DFT results

GaCaPO (#156) by mBEEF -> atomic volume 18 A^3/atom
ScLaS2 (#123) by HSEsol -> atomic volume 21 A^3/atom
Al2GaInO6 (#148), under uniaxial strain of -0.5% in the [0001] direction by r2SCAN -> atomic volume 10 A^3/atom
In4ZnN4S (#160) by r2SCAN+rVV10 -> atomic volume 16 A^3/atom
SnPb5Te6 (#12) by GFN1-xTB (tight binding) -> atomic volume 29 A^3/atom
NiCoB2 (#38) by BEEF-vdW -> atomic volume 8 A^3/atom
Y2CF2 (#164) by PBEsol -> atomic volume 14 A^3/atom
CaYAgIn (F-43m) by OFR2 -> atomic volume 25 A^3/atom